First-principles data

Formula  Symmetry  Case  Functional  Result
monoclinic Zn2TeS  Cm  -  HSEsol, of the electrons alone, at long wavelengths  n_max − n_min 0.016; n 2.545
tetragonal Cu2MgSiTe4  I-42m  -  DD-r²SCANH with spin-orbit coupling  smallest vertical gap relative to the band gap Eg, both from DD-r2SCANH 0.08 eV
rhombohedral MgWF6  R-3  (01-12) slab  r2SCAN  γ_surf 0.38 J/m2
hexagonal Gd6MnPo2  P-62m  -  HSE06  computed band gap 0.00 eV